DFT results

- SiSe (Pnma, No. 62): G0W0 with spin-orbit coupling calculated band gap 0.6 eV
- CsMg$_4$P$_3$ (P4/mmm, No. 123): r2SCAN+rVV10 magnetic moment 0.0 μB per atom
- PrSmSi (I4/mmm): r2SCAN+rVV10 (remark: 4f moments left out) magnetic moment 0.0 μB per atom
- LiGeSbSe$_3$ (P3m1, No. 156): r2SCAN+rVV10, without spin-orbit coupling, at 300 K density-of-states mass of the electrons 0.41 mₑ, density-of-states mass of the holes 1.22 mₑ
- olivine-type NaErGeO$_4$: DFT-HSE06 volume 14 Å³ per atom
- LiOs$_2$O$_6$ (P321, No. 150): DFT-r2SCAN volume 10 Å³ per atom
- SrAuAs(10$\bar{1}$3) (P6$_3$/mmc, No. 194): DFT-r2SCAN work function 2.8 eV
- chalcopyrite CuAlS$_2$(102): DFT-r2SCAN surface energy 0.7 J/m²
- La$_5$Pb$_3$(0001) (P6$_3$/mcm, No. 193): DFT-r2SCAN work function 2.7 eV
- AlTa$_2$O$_6$ (Cmmm, No. 65): DFT-r2SCAN magnetic moment 0.0 μB per atom
- CaPdCu(001) (Imma, No. 74): DFT-r2SCAN work function 3.1 eV
- Sr$_7$PbTa$_{16}$O$_{48}$ (Cm, No. 8), start: r²SCAN, carriers: holes: G₀W₀@r2SCAN, with spin-orbit coupling where it matters, at 300 K density-of-states mass of the holes by G0W0 11.02 mₑ